When the (10$\bar{2}$) surface of Ba$_3$Sn$_2$S$_7$ (barium tin sulfide) in P2$_1$/c is calculated with r2SCAN+rVV10, the surface energy σ is 0.56 J m⁻². We ran r2SCAN+U on ZnV$_3$O$_7$ (zinc vanadium oxide) in Pnma and found that its O vacancy formation energy E$_{vac}$ at the surface is 3.21 eV. When the (331) surface of HfZrRu2 in Fm-3m is calculated with r²SCAN, the surface energy σ is 2.57 J m⁻². We ran r2SCAN+rVV10 on GdHCl2 in P21/m and found that its E$_f$ is -1.98 eV atom⁻¹. We ran r²SCAN on ordered Cd$_{0.2}$Zn$_{0.8}$S(110) in Cmc2$_1$ and found that its surface energy σ is 0.48 J m⁻². When Cu2O(SO4) in C2/m is calculated with r2SCAN+U, the E$_f$ is -1.19 eV atom⁻¹. In the lab, Cu2O(SO4) (C2/m) shows a formation enthalpy of -927.6 kJ/mol (298 K). When PtBiSb in P213 is calculated with r2SCAN+rVV10, the V/N is 24.0 Å3/atom. When Y$_4$AsTe$_3$(010) in Cmmm is calculated with r²SCAN, the surface energy σ is 0.51 J m⁻². We ran r²SCAN on Mn$_2$YGeSi in I4mm and found that its V/N is 17.4 Å3/atom. We ran an estimate of Ce³⁺'s light (r2SCAN+U ΔSCF and a learned potential's force constants, scaled to measurement) on GdGaF$_6$ (gadolinium gallium fluoride) in R$\bar{3}$ and found that its est. Ce(III) 5d-to-4f transition energy in emission is 4.34 eV. When YNi$_2$Ge$_2$ (yttrium nickel germanide) in I4/mmm is calculated with r²SCAN, the E$_f$ is -0.72 eV atom⁻¹. When NbPdGe (niobium palladium germanide) in Pnma is calculated with r²SCAN, the V/N is 15.9 Å3/atom. We ran HSEsol on Cd$_8$HgMg$_{15}$Te$_8$Se$_{16}$ in P1 and found that its E$_f$ is -1.04 eV atom⁻¹. When intermetallic Pt$_4$Au$_5$ in I4/mmm is calculated with r²SCAN, the G-modulus is 37 GPa and the Young's modulus is 104 GPa. When AgInGeS₄ in I4̄ is calculated with r2SCAN+rVV10, the E$_f$ is -0.48 eV atom⁻¹. When Ti$_2$VC$_3$ (titanium vanadium carbide) in Immm is calculated with r²SCAN, the theoretical density is 5.22 g/cc, the energy relative to competing phases is 22 meV/atom, the cohesion energy is 6.98 eV atom⁻¹ and the electronic density of states at the Fermi level N(E$_F$) is 0.34 per eV per atom. When Ta$_2$BeB (tantalum beryllium boride) in P2$_1$/m is calculated with r²SCAN, the theoretical density is 13.21 g/cc, the energy relative to competing phases is -47 meV/atom, the cohesion energy is 7.07 eV atom⁻¹ and the electronic density of states at the Fermi level N(E$_F$) is 0.34 per eV per atom. When BaAu2S2 in I41/amd is calculated with r²SCAN, the E$_f$ is -1.10 eV atom⁻¹. We ran r²SCAN on Mn$_6$FeZnN$_2$ (manganese iron zinc nitride) in P4/mmm (remark: the magnetic order is undecided) and found that its net magnetization is 1.67 μB/atom. We ran r²SCAN on AgIn11(PF6)12 in P-3m1 and found that its E$_f$ is -2.61 eV atom⁻¹. When Zr$_2$AsTe$_2$ in R$\bar{3}$m is calculated with r2SCAN+D4, the G-modulus is 26 GPa and the Young's modulus is 63 GPa. When SrGeO$_3$(100) in Pm$\bar{3}$m is calculated with r²SCAN (remark: may be polar), the surface energy σ is 1.28 J m⁻². We ran HSE06 on ordered Mg$_{0.75}$Cd$_{0.25}$S in P$\bar{4}$3m and found that its computed minimum vertical gap between the valence and conduction bands is 3.81 eV and its computed energy gap including spin-orbit interaction is 3.78 eV. We ran r²SCAN on neutral V$_{Se}$ in MgLi$_2$SiSe$_4$ in Pmn2$_1$ (Se-rich conditions) and found that its E$_{form}$ is 2.94 eV.